First-principles data

When the (010) surface of ScIn2Cu3O6 (C2/m) (14.8 Å film) is calculated with r2SCAN+D3(BJ)-ATM, the CBM depth below vacuum is 3.44 eV.